ScZrN2 (space group P4/mmm) by optPBE-vdW -> density of states within about 0.2 eV of the Fermi energy 0.232 states/eV per atom, mean magnitude of the group velocity on the Fermi surface 8.413 10⁵ m/s
LaPtSi2 (space group R-3m) by PBEsol -> density of states within about 0.2 eV of the Fermi energy 0.378 states/eV per atom, mean magnitude of the group velocity on the Fermi surface 5.601 10⁵ m/s, Voigt–Reuss–Hill shear modulus 59.62 GPa, Young's modulus (Voigt–Reuss–Hill average) 154.0 GPa, elastic constant C11 242.5 GPa, elastic constant C12 106.2 GPa
C2YZr (space group P4/mmm), on the lattice of YZrN2 by OFR2 -> density of states within about 0.2 eV of the Fermi energy 0.390 states/eV per atom, mean magnitude of the group velocity on the Fermi surface 6.637 10⁵ m/s
AuRu2Ti3 (space group P4/mmm) by r2SCAN+SOC -> density of states within about 0.2 eV of the Fermi energy 0.712 states/eV per atom
Zr3S4Te2 (space group P3m1) by HSE12s -> density of states within about 0.2 eV of the Fermi energy 0.134 states/eV per atom
Au3Zn (space group Cmmm) by optB88-vdW -> density of states within about 0.2 eV of the Fermi energy 0.316 states/eV per atom, mean magnitude of the group velocity on the Fermi surface 9.098 10⁵ m/s
YAuSn (space group P63mc) by optB86b-vdW -> density of states within about 0.2 eV of the Fermi energy 0.193 states/eV per atom
Hf2OTi2 (space group P4/mmm) by PBEsol -> density of states within about 0.2 eV of the Fermi energy 0.861 states/eV per atom, Voigt–Reuss–Hill shear modulus 76.94 GPa, Young's modulus (Voigt–Reuss–Hill average) 197.2 GPa, elastic constant C11 207.8 GPa, elastic constant C12 122.0 GPa, elastic constant C13 107.4 GPa
A15 Mo3Al (space group Pm-3n) by HSE06 -> density of states within about 0.2 eV of the Fermi energy 0.372 states/eV per atom
TaW3 (space group Immm), -1% biaxial strain in the (001) plane by HSE06 -> density of states within about 0.2 eV of the Fermi energy 0.310 states/eV per atom, mean magnitude of the group velocity on the Fermi surface 8.533 10⁵ m/s, strain energy per atom 5.138 meV/atom, ⟨σ_∥⟩ (tension positive) -5.197 GPa
InGa2PSb2 (space group P3m1), at 2 GPa by r2SCAN+SOC -> density of states within about 0.2 eV of the Fermi energy 0.066 states/eV per atom
Cr2Ti3 (space group R-3m), on the lattice of Ti3Mo2 by LDA -> density of states within about 0.2 eV of the Fermi energy 1.053 states/eV per atom